First-principles data

Calculations on an In atom (bonded to 5 O; 2.86 Å from the defect) at interstitial H (charge +1; as a hydroxyl; nearest metals Zn at 2.2 Å, Zn at 2.6 Å, Ga at 2.7 Å, Ga at 2.8 Å and In at 2.9 Å) in amorphous oxide with a metal composition of In:Ga:Zn = 1:2:1 with r2SCAN meta-GGA (remark: not checked against measurements; a learned potential made the glass; without the cell's charged background, about 0.2 eV higher per unit of positive charge; with the core hole its sign may differ) yield an initial-state ΔBE(In 1s) vs. the In mean in the defect-free film of 0.58 eV and an initial-state chemical shift of the In 1s XPS binding energy from the same atom's defect-free value of 0.18 eV. Calculations on an In atom (with a share of the trapped electrons; neighbours O at 2.09, 2.13 and 2.16 Å; nearest metal In at 2.85 Å; 2.69 Å from the defect) at interstitial H (charge -1; as a hydroxyl; nearest metals Ga at 2.4 Å, In at 2.7 Å, In at 2.7 Å, In at 2.9 Å and In at 3.1 Å) in amorphous oxide with a metal composition of In:Ga:Zn = 4:1:1 with r2SCAN meta-GGA (remark: not checked against measurements; a learned potential made the glass; metals trap two of the electrons, and in HSE06 such forms are almost never as stable as charge +1; includes a lasting rearrangement of the glass; without the cell's charged background, about 0.2 eV higher per unit of positive charge; with the core hole its sign may differ) yield an initial-state ΔBE(In 1s) vs. the In mean in the defect-free film of 1.06 eV and an initial-state chemical shift of the In 1s XPS binding energy from the same atom's defect-free value of 0.86 eV. With r2SCAN meta-GGA, we obtain for an In atom (bonded to 5 O; 2.73 Å from the defect) at interstitial H (charge +1; as a hydroxyl; nearest metals Zn at 2.5 Å, Ga at 2.5 Å, Zn at 2.5 Å, In at 2.7 Å and In at 2.7 Å) in amorphous In-Ga-Zn oxide (In:Ga:Zn = 2:1:2) (remark: not checked against measurements; a learned potential made the glass; includes a lasting rearrangement of the glass; without the cell's charged background, about 0.2 eV higher per unit of positive charge; with the core hole its sign may differ) an initial-state ΔBE(In 1s) vs. the In mean in the defect-free film of -0.08 eV and an initial-state chemical shift of the In 1s XPS binding energy from the same atom's defect-free value of 0.07 eV. Calculations on an In atom (bonded to 5 O; to 6 O without the defect; 2.49 Å from the defect) at an O vacancy with one H 3.3 Å away (charge -1; as H on metal; the missing O was bonded to 3 In and 1 Zn; the metals nearest to the vacant site are In at 1.8 Å, In at 1.9 Å, In at 2.0 Å, In at 3.4 Å and In at 3.5 Å) in a-In-Zn-O (cation ratio In:Zn = 2:1) with r2SCAN meta-GGA (remark: not checked against measurements; a learned potential made the glass; metals trap two of the electrons, and in HSE06 such forms are almost never as stable as charge +1; without the cell's charged background, about 0.2 eV higher per unit of positive charge; with the core hole its sign may differ) yield an initial-state ΔBE(In 1s) vs. the In mean in the defect-free film of -0.29 eV and an initial-state chemical shift of the In 1s XPS binding energy from the same atom's defect-free value of -0.01 eV. Calculations on an In atom (bonded to 5 O; to 6 O without the defect; 2.72 Å from the defect) at two interstitial H from a split H2 (charge 0; as one H on metal and a hydroxyl; the metals nearest to either H are In at 1.8 Å, Ga at 2.6 Å, In at 2.7 Å, In at 2.7 Å and In at 2.8 Å) in a-In-Ga-O (cation ratio In:Ga = 2:1) with r2SCAN meta-GGA (remark: not checked against measurements; a learned potential made the glass; with the core hole its sign may differ) yield an initial-state ΔBE(In 1s) vs. the In mean in the defect-free film of 0.64 eV and an initial-state chemical shift of the In 1s XPS binding energy from the same atom's defect-free value of 0.13 eV. With r2SCAN meta-GGA, we obtain for an In atom (bonded to 5 O; 3.16 Å from the defect) at interstitial H (charge +1; as a hydroxyl; nearest metals Ga at 2.4 Å, In at 2.6 Å, Zn at 2.9 Å, In at 3.1 Å and In at 3.2 Å) in amorphous In-Ga-Zn oxide (In:Ga:Zn = 5:1:6) (remark: not checked against measurements; a learned potential made the glass; without the cell's charged background, about 0.2 eV higher per unit of positive charge; with the core hole its sign may differ) an initial-state ΔBE(In 1s) vs. the In mean in the defect-free film of 0.31 eV and an initial-state chemical shift of the In 1s XPS binding energy from the same atom's defect-free value of -0.03 eV. Calculations on an In atom (bonded to 5 O; 3.30 Å from the defect) at an O vacancy holding two H (charge 0; as two H on metals; the missing O was bonded to 3 Ga; nearest metals Ga at 1.6 Å, Ga at 2.1 Å, Ga at 2.4 Å, In at 3.3 Å and Ga at 3.4 Å) in a-In-Ga-O (cation ratio In:Ga = 1:1) with r2SCAN meta-GGA (remark: not checked against measurements; a learned potential made the glass; includes a lasting rearrangement of the glass; with the core hole its sign may differ) yield an initial-state ΔBE(In 1s) vs. the In mean in the defect-free film of 0.18 eV and an initial-state chemical shift of the In 1s XPS binding energy from the same atom's defect-free value of 0.33 eV. With r2SCAN meta-GGA, we obtain for an In atom (with a share of the trapped electrons; neighbours O at 2.15, 2.22, 2.30, 2.41 and 2.50 Å; nearest metal Ga at 2.80 Å; 1.76 Å from the defect) at an O vacancy holding one H (charge -1; as H on metal; the missing O was bonded to 1 In, 1 Ga and 1 Zn; nearest metals Ga at 1.5 Å, In at 1.8 Å, Zn at 2.1 Å, In at 3.6 Å and In at 3.6 Å) in amorphous oxide with a metal composition of In:Ga:Zn = 2:1:1 (remark: not checked against measurements; a learned potential made the glass; it may ionize in a larger cell; metals trap two of the electrons, and in HSE06 such forms are almost never as stable as charge +1; without the cell's charged background, about 0.2 eV higher per unit of positive charge; with the core hole its sign may differ) an initial-state ΔBE(In 1s) vs. the In mean in the defect-free film of -0.14 eV and an initial-state chemical shift of the In 1s XPS binding energy from the same atom's defect-free value of 0.37 eV. Calculations on an In atom (neighbours O at 2.14, 2.14, 2.22, 2.22 and 2.53 Å; H at 1.91 Å; nearest metal Ga at 3.00 Å; 1.91 Å from the defect) at an O vacancy holding two H (charge 0; as two H on metals; the missing O was bonded to 2 In and 1 Ga; nearest metals Ga at 2.0 Å, In at 2.0 Å, In at 2.2 Å, Ga at 3.2 Å and Ga at 3.4 Å) in amorphous oxide with a metal composition of In:Ga:Zn = 3:2:1 with r2SCAN meta-GGA (remark: not checked against measurements; a learned potential made the glass; with the core hole its sign may differ) yield an initial-state ΔBE(In 1s) vs. the In mean in the defect-free film of 0.37 eV and an initial-state chemical shift of the In 1s XPS binding energy from the same atom's defect-free value of 0.28 eV. Calculations on an In atom (bonded to 5 O and 1 H; to 6 O without the defect; 2.28 Å from the defect) at an O vacancy with one H 3.6 Å away (charge -1; as H on metal; the missing O was bonded to 3 In; the metals nearest to the vacant site are Ga at 1.7 Å, In at 1.7 Å, In at 2.3 Å, In at 3.1 Å and In at 3.1 Å) in amorphous In-Ga-Zn oxide (In:Ga:Zn = 3:1:1) with r2SCAN meta-GGA (remark: not checked against measurements; a learned potential made the glass; it may ionize in a larger cell; metals trap two of the electrons, and in HSE06 such forms are almost never as stable as charge +1; without the cell's charged background, about 0.2 eV higher per unit of positive charge; with the core hole its sign may differ) yield an initial-state ΔBE(In 1s) vs. the In mean in the defect-free film of 0.09 eV and an initial-state chemical shift of the In 1s XPS binding energy from the same atom's defect-free value of 0.19 eV. With r2SCAN meta-GGA, we obtain for an In atom (bonded to 5 O; 3.13 Å from the defect) at an O vacancy holding one H (charge -1; as H on metal; the missing O was bonded to 1 In and 3 Zn; nearest metals Zn at 1.9 Å, Zn at 2.0 Å, Zn at 2.1 Å, In at 2.2 Å and Zn at 3.1 Å) in amorphous In-Zn oxide (In:Zn = 1:3) (remark: not checked against measurements; a learned potential made the glass; it may ionize in a larger cell; metals trap two of the electrons, and in HSE06 such forms are almost never as stable as charge +1; without the cell's charged background, about 0.2 eV higher per unit of positive charge; with the core hole its sign may differ) an initial-state ΔBE(In 1s) vs. the In mean in the defect-free film of 0.20 eV and an initial-state chemical shift of the In 1s XPS binding energy from the same atom's defect-free value of -0.03 eV. Calculations on an In atom (bonded to 4 O; 3.16 Å from the defect) at interstitial H (charge +1; as a hydroxyl; nearest metals Ga at 2.4 Å, Ga at 2.4 Å, Ga at 2.8 Å, Zn at 3.0 Å and Ga at 3.1 Å) in amorphous oxide with a metal composition of In:Ga:Zn = 1:4:1 with r2SCAN meta-GGA (remark: not checked against measurements; a learned potential made the glass; without the cell's charged background, about 0.2 eV higher per unit of positive charge; with the core hole its sign may differ) yield an initial-state ΔBE(In 1s) vs. the In mean in the defect-free film of 0.69 eV and an initial-state chemical shift of the In 1s XPS binding energy from the same atom's defect-free value of 0.02 eV. Calculations on an In atom (with a share of the trapped electrons; neighbours O at 2.14, 2.24, 2.25 and 2.29 Å; nearest metal Ga at 2.77 Å; 2.11 Å from the defect) at an O vacancy holding one H (charge -1; as H on metal; the missing O was bonded to 1 In, 1 Ga and 2 Zn; nearest metals Ga at 1.7 Å, Zn at 1.9 Å, In at 2.1 Å, Zn at 2.2 Å and Zn at 3.4 Å) in a-InGaZnO4 cooled at a rate of 270 × 10¹² K/s with r2SCAN meta-GGA (remark: not checked against measurements; a learned potential made the glass; metals trap two of the electrons, and in HSE06 such forms are almost never as stable as charge +1; without the cell's charged background, about 0.2 eV higher per unit of positive charge; with the core hole its sign may differ) yield an initial-state ΔBE(In 1s) vs. the In mean in the defect-free film of 0.46 eV and an initial-state chemical shift of the In 1s XPS binding energy from the same atom's defect-free value of 0.25 eV. Calculations on an In atom (bonded to 6 O; 3.69 Å from the defect) at interstitial H (charge +1; as a hydroxyl; nearest metals Zn at 2.4 Å, In at 2.5 Å, Zn at 2.7 Å, In at 2.7 Å and Ga at 3.0 Å) in amorphous oxide with a metal composition of In:Ga:Zn = 2:1:3 with r2SCAN meta-GGA (remark: not checked against measurements; a learned potential made the glass; includes a lasting rearrangement of the glass; without the cell's charged background, about 0.2 eV higher per unit of positive charge; with the core hole its sign may differ) yield an initial-state ΔBE(In 1s) vs. the In mean in the defect-free film of -0.26 eV and an initial-state chemical shift of the In 1s XPS binding energy from the same atom's defect-free value of 0.08 eV. Calculations on an In atom (bonded to 6 O; 3.68 Å from the defect) at an O vacancy (charge +2; the missing O was bonded to 2 In and 2 Zn; nearest metals Zn at 2.1 Å, In at 2.3 Å, Zn at 2.5 Å, In at 3.0 Å and In at 3.6 Å) in a-In-Zn-O (cation ratio In:Zn = 1:1) with r2SCAN meta-GGA (remark: not checked against measurements; a learned potential made the glass; includes a lasting rearrangement of the glass; without the cell's charged background, about 0.2 eV higher per unit of positive charge; with the core hole its sign may differ) yield an initial-state ΔBE(In 1s) vs. the In mean in the defect-free film of -0.11 eV and an initial-state chemical shift of the In 1s XPS binding energy from the same atom's defect-free value of -0.08 eV. Calculations on an In atom (with a share of the trapped electrons; neighbours O at 2.16, 2.19, 2.48 and 2.56 Å; nearest metal Ga at 2.61 Å; 1.82 Å from the defect) at an O vacancy with one H 3.2 Å away (charge -1; as H on metal; the missing O was bonded to 3 Ga; the metals nearest to the vacant site are Ga at 1.6 Å, In at 1.8 Å, Ga at 2.1 Å, Ga at 3.1 Å and Ga at 3.4 Å) in amorphous In-Ga oxide (In:Ga = 1:5) with r2SCAN meta-GGA (remark: not checked against measurements; a learned potential made the glass; metals trap two of the electrons, and in HSE06 such forms are almost never as stable as charge +1; without the cell's charged background, about 0.2 eV higher per unit of positive charge; with the core hole its sign may differ) yield an initial-state ΔBE(In 1s) vs. the In mean in the defect-free film of 0.03 eV and an initial-state chemical shift of the In 1s XPS binding energy from the same atom's defect-free value of -0.29 eV.